Formula & Symmetry & Case & Method & Remark & Result \\
\hline
trigonal SnSiGe$_2$ & P3m1 & - & revTPSS & - & density of states within about 0.4 eV of the Fermi level 0.116 states/eV per atom \\
tetragonal Li$_2$Fe$_2$PAs & P4mm & - & GGA-PBEsol & - & density of states within about 0.4 eV of the Fermi level 0.551 states/eV per atom \\
hexagonal Ti$_4$InAlC$_2$ & P$\bar{6}$m2 & - & GGA-PBE & - & density of states within about 0.4 eV of the Fermi level 0.360 states/eV per atom \\
Hf6Al2CN & C2/m & - & GGA-PBEsol & - & density of states within about 0.4 eV of the Fermi level 0.533 states/eV per atom; energy of mixing from Hf3AlN and Hf3AlC in the Cmcm structure 0.024 meV/atom \\
orthorhombic ZrTiSi$_2$ & Pmn2$_1$ & germanium on the silicon site (next to 2 Si, 3 Ti and 4 Zr), 1 in 16 & r²SCAN & - & density of states within about 0.4 eV of the Fermi level 0.339 states/eV per atom \\
hexagonal SnGe & P6$_3$mc & - & LAK & - & density of states within about 0.4 eV of the Fermi level 0.027 states/eV per atom \\
trigonal EuInCdSb$_2$ & P3m1 & - & r²SCAN & - & density of states within about 0.4 eV of the Fermi level 0.787 states/eV per atom; spin polarisation near the Fermi level 68.23 %; largest spin moment on one atom 6.545 μB \\
NbWMo2S8 & Pmm2 & - & LDA & doubtful & density of states within about 0.4 eV of the Fermi level 0.241 states/eV per atom \\
cubic ScLiSn & F$\bar{4}$3m & neutral scandium-on-tin antisite, 24-atom cell & TPSS & - & density of states within about 0.4 eV of the Fermi level 0.570 states/eV per atom \\
Si2GeSn & P3m1 & As substituting for Ge (next to 1 Si and 3 Sn), 1 in 8 & optB86b-vdW & - & density of states within about 0.4 eV of the Fermi level 0.142 states/eV per atom \\
face-centered cubic Mg & - & neutral hydrogen interstitial defect, 36-atom cell & vdW-DF2 & - & density of states within about 0.4 eV of the Fermi level 0.442 states/eV per atom \\
trigonal Zr$_2$S$_3$Se & P3m1 & - & PBE+D2 & doubtful & density of states within about 0.4 eV of the Fermi level 0.261 states/eV per atom \\
tetragonal TiNbCN & I$\bar{4}$m2 & - & GGA-PBEsol & - & density of states within about 0.4 eV of the Fermi level 0.349 states/eV per atom \\
tetragonal Ni$_2$CuAl$_3$ & P4mm & - & r²SCAN & - & density of states within about 0.4 eV of the Fermi level 0.307 states/eV per atom \\
fluorite-type PtSn2 & Fm-3m & Ga substituting for Sn, 1 in 16 & GGA-PBEsol & - & density of states within about 0.4 eV of the Fermi level 0.317 states/eV per atom \\
rhombohedral Mn$_2$NH & R$\bar{3}$m & - & GGA-PBE & - & density of states within about 0.4 eV of the Fermi level 0.553 states/eV per atom; spin polarisation near the Fermi level -8.16 %; largest spin moment on one atom 1.687 μB \\